DFT results

[revPBE] LuScSi2O7 [No. 5], F on the O site (F_O) (site 3 of 4), substitution level 1/21: net magnetic moment of the simulation cell (spin only) = 1 μB, maximum local spin moment = 0.312 μB
[AM05] ordered MgS0.875Se0.125 [No. 156], neutral vacant Mg site (Va_Mg) (site 7 of 8), 48-atom simulation cell: net magnetic moment of the simulation cell (spin only) = 1.915 μB, maximum local spin moment = 0.455 μB
[DFT-PBE] ordered MgGe0.5Si0.5N2 [No. 7], neutral vacant N site (Va_N) (site 3 of 4), 32-atom simulation cell: net magnetic moment of the simulation cell (spin only) = 1 μB, maximum local spin moment = 0.140 μB
[DFT-HSE06] otavite (CdCO3), B on the C site (B_C), 25% B-doped (remark: doubtful): net magnetic moment of the simulation cell (spin only) = 1 μB
[WC] Mg3S2Se [No. 164], P on the Se site (P_Se), substitution level 1/4 (remark: doubtful: the moment doesn't fit the electron count, so bands are partly filled on this k-mesh): net magnetic moment of the simulation cell (spin only) = 0.556 μB, maximum local spin moment = 0.231 μB
[revTPSS] IrCo2Ni3Al6 [No. 69], Cu on the Ni site (Cu_Ni) (8-fold site), substitution level 1/6 (remark: doubtful): net magnetic moment of the simulation cell (spin only) = 2.888 μB, maximum local spin moment = 0.697 μB
[r²SCAN+D3(BJ)-ATM] ordered In0.75Ga0.25Se0.75S0.25 [No. 156], neutral In-on-Se antisite (In_Se) (site 3 of 3), 32-atom simulation cell: net magnetic moment of the simulation cell (spin only) = 1 μB, maximum local spin moment = 0.138 μB
[DFT-PBEsol] CuCrS2 [No. 160], neutral S self-interstitial (S_i), 28-atom simulation cell: net magnetic moment of the simulation cell (spin only) = 21 μB, maximum local spin moment = 2.798 μB
[DFT-PBEsol] ordered Ga0.5In0.5N [No. 156], neutral vacant In site (Va_In), 36-atom simulation cell: net magnetic moment of the simulation cell (spin only) = 3 μB, maximum local spin moment = 0.509 μB
[DFT-PBE] Ga2AlP3 [No. 156], Fe on the Ga site (Fe_Ga) (site 1 of 2), substitution level 1/8 (remark: doubtful: the moment doesn't fit the electron count, so bands are partly filled on this k-mesh): net magnetic moment of the simulation cell (spin only) = 3.107 μB, maximum local spin moment = 2.394 μB
[DFT-r2SCAN] ordered Zr0.25Ti0.75O2 [No. 21], neutral vacant Ti site (Va_Ti) (site 2 of 2), 36-atom simulation cell (remark: doubtful): net magnetic moment of the simulation cell (spin only) = 4 μB
[DFT (LDA)] kochkarite (PbBi4Te7) [P-3m1], neutral Pb-on-Te antisite (site 4 of 4), 36-atom cell (remark: doubtful): net magnetic moment of the simulation cell (spin only) = 1.959 μB
[r²SCAN+D3(BJ)] ordered AlSe0.75S0.25 [No. 156], Cd on the Al site (Cd_Al) (site 3 of 4), substitution level 1/16 (remark: doubtful): net magnetic moment of the simulation cell (spin only) = 1 μB
[DFT-PBE] CdMgS2 [P3m1], Ag substituting for Cd, 1 in 9 (remark: doubtful: the moment doesn't fit the electron count, so bands are partly filled on this k-mesh): net magnetic moment of the simulation cell (spin only) = 0.781 μB, maximum local spin moment = 0.163 μB
[DFT-PBE] ZnSnO2 [No. 6], N on the O site (N_O) (3-fold site), 12.5% N-doped (remark: doubtful: the moment doesn't fit the electron count, so bands are partly filled on this k-mesh): net magnetic moment of the simulation cell (spin only) = 0.797 μB, maximum local spin moment = 0.140 μB
[SCAN] Sr2Co2O5 [No. 123], neutral vacant Sr site (Va_Sr), 36-atom simulation cell: net magnetic moment of the simulation cell (spin only) = 23.6 μB, maximum local spin moment = 2.489 μB